DFT results

| compound | space group | case | theory | remark | surface formation energy [J/m²] |
|---|---|---|---|---|---|
| (110)-oriented Ag1 Ca1 La1 Y1 surface | P4mm | film thickness 5.1 Å | r²SCAN | - | 0.7 |
| (100)-oriented Co1 In1 Ti2 surface | C2/m | film thickness 18.5 Å | HSE | doubtful: it includes the strain energy of another functional's geometry | 1.7 |